Calculated properties

Task: estimate the PBE0-D3(BJ)//ωB97X-D3(BJ) result for gas-phase Cu(OH)⁺ production via e⁻ + Cu(OH)₂ → Cu(OH)⁺ + OH + 2e⁻ (remark: not checked against measurements).
Answer: thermochemical threshold energy at 0 K 12.20 eV

Task: estimate the CCSD(T)//ωB97X-D3(BJ) result for the gas-phase electron-impact dissociative ionization e + FeBr₂ → FeBr⁺ + Br + 2e (remark: not checked against measurements).
Answer: thermochemical threshold energy at 0 K 11.96 eV

Q: What does B2GP-PLYP-D3(BJ)//ωB97X-D3(BJ) give for the loss of F⁻ from FeF₂(CO) on gas-phase electron attachment to leave neutral FeF(CO) (remark: not checked against measurements; spin-contaminated)?
A: The thermochemical threshold energy at 0 K is 1.29 eV.

Task: estimate the ωB97M-V//ωB97X-D3(BJ) result for the CoH(CO)⁻ + CO channel of dissociative attachment to CoH(CO)₂ in the gas phase (remark: not checked against measurements; the double hybrid and the other functionals disagree; spin-contaminated).
Answer: thermochemical threshold energy at 0 K -0.22 eV

Task: estimate the ωB97M-V//ωB97X-D3(BJ) result for the gas-phase dissociative electron attachment e⁻ + CHFClI → CFClI + H⁻ (remark: not checked against measurements).
Answer: thermochemical threshold energy at 0 K 3.30 eV

Task: estimate the ωB97M-V//ωB97X-D3(BJ) result for the gas-phase electron-impact dissociative ionization e + ReCl₂ → ReCl⁺ + Cl + 2e (remark: not checked against measurements).
Answer: thermochemical threshold energy at 0 K 12.39 eV

Task: estimate the ωB97M-V//ωB97X-D3(BJ) result for the gas-phase ion-pair formation e⁻ + ZnMeCl → ZnCl⁻ + CH3⁺ + e⁻ (remark: not checked against measurements).
Answer: thermochemical threshold energy at 0 K 10.81 eV

Task: estimate the ωB97M-V//ωB97X-D3(BJ) result for the gas-phase dissociative ionization e⁻ + Ta(NtBu)(NH2) → Ta(NH2) + NtBu⁺ (rearranged) + 2 e⁻ (remark: not checked against measurements).
Answer: thermochemical threshold energy at 0 K 11.73 eV

Q: What does r2SCAN-D4//ωB97X-D3(BJ) give for the gas-phase dissociative ionization e⁻ + GaMe2(NiPr2) → GaMe2 + NiPr2⁺ (rearranged) + 2 e⁻ (remark: not checked against measurements)?
A: The thermochemical threshold energy at 0 K is 8.35 eV.

Q: What does r2SCAN-D4//ωB97X-D3(BJ) give for the gas-phase dissociative electron attachment e⁻ + SbMe2(iPr) → SbMe(iPr)⁻ + CH3 (remark: not checked against measurements)?
A: The thermochemical threshold energy at 0 K is 1.41 eV.

Task: estimate the B2GP-PLYP-D3(BJ)//ωB97X-D3(BJ) result for dissociative electron capture by gaseous WH₂F₄ to give WHF₄⁻ and atomic hydrogen (remark: not checked against measurements).
Answer: thermochemical threshold energy at 0 K -0.25 eV

Task: estimate the ωB97M-V//ωB97X-D3(BJ) result for the gas-phase dissociative electron attachment e⁻ + ScCp3 → ScCp2 + Cp⁻ (remark: not checked against measurements).
Answer: thermochemical threshold energy at 0 K 1.21 eV

Q: What does B2GP-PLYP-D3(BJ)//ωB97X-D3(BJ) give for the loss of Cl⁻ from SnCl₃ on gas-phase electron attachment to leave neutral SnCl₂ (remark: not checked against measurements)?
A: The thermochemical threshold energy at 0 K is -1.77 eV.

Task: estimate the ωB97M-V//ωB97X-D3(BJ) result for the gas-phase dissociative ionization e⁻ + Zn(OSiMe3) → Zn + OSiMe3⁺ (rearranged) + 2 e⁻ (remark: not checked against measurements).
Answer: thermochemical threshold energy at 0 K 7.89 eV

Task: estimate the B2GP-PLYP-D3(BJ)//ωB97X-D3(BJ) result for the gas-phase dissociative electron attachment e⁻ + nPrOH → CH2CH2OH + CH3⁻ (parent molecule: 1-propanol) (remark: not checked against measurements).
Answer: thermochemical threshold energy at 0 K 3.75 eV

Task: estimate the PBE0-D3(BJ)//ωB97X-D3(BJ) result for the gas-phase dissociative electron attachment e⁻ + FeCpEt(CO) → FeEt(CO) + Cp⁻ (remark: not checked against measurements; a ground state's spin is unsure).
Answer: thermochemical threshold energy at 0 K 1.15 eV

Task: estimate the CCSD(T)//ωB97X-D3(BJ) result for the gas-phase dissociative electron attachment e⁻ + MgEt(NH2) → Mg(NH2) + C2H5⁻ (remark: not checked against measurements).
Answer: thermochemical threshold energy at 0 K 2.68 eV

Task: estimate the PBE0-D3(BJ)//ωB97X-D3(BJ) result for the gas-phase electron-impact dissociative ionization e + Si(CF₃)Cl₃ → Si(CF₃)Cl₂⁺ + Cl + 2e (remark: not checked against measurements).
Answer: thermochemical threshold energy at 0 K 12.89 eV

Q: What does B2GP-PLYP-D3(BJ)//ωB97X-D3(BJ) give for the gas-phase dissociative ionization e⁻ + Te(NH2)(NEtMe) → Te(NH2) + NEtMe⁺ (rearranged) + 2 e⁻ (remark: not checked against measurements)?
A: The thermochemical threshold energy at 0 K is 7.02 eV.

Q: What does r2SCAN-D4//ωB97X-D3(BJ) give for F⁺ fragment ion production via e⁻ + CHFI → CHI + F⁺ + 2e⁻ in the gas phase (remark: not checked against measurements; a ground state's spin is unsure)?
A: The thermochemical threshold energy at 0 K is 22.64 eV.

Task: estimate the ωB97M-V//ωB97X-D3(BJ) result for dissociative electron capture by gaseous MoO₂Cl(NH₂) to give MoO₂(NH₂)⁻ and atomic chlorine (remark: not checked against measurements).
Answer: thermochemical threshold energy at 0 K 2.49 eV

Q: What does PBE0-D3(BJ)//ωB97X-D3(BJ) give for the gas-phase ion-pair formation e⁻ + FeI2(CO)3 → FeI(CO)3⁺ + I⁻ + e⁻ (remark: not checked against measurements; a ground state's spin is unsure)?
A: The thermochemical threshold energy at 0 K is 6.46 eV.

Q: What does B2GP-PLYP-D3(BJ)//ωB97X-D3(BJ) give for gas-phase CO⁺ formation via e⁻ + CoH(CO)₄ → CoH(CO)₃ + CO⁺ + 2e⁻ (remark: not checked against measurements)?
A: The thermochemical threshold energy at 0 K is 16.27 eV.

Q: What does ωB97M-V//ωB97X-D3(BJ) give for the gas-phase dissociative electron attachment e⁻ + Co(OAc)2 → Co(OAc) + OAc⁻ (remark: not checked against measurements)?
A: The thermochemical threshold energy at 0 K is 1.65 eV.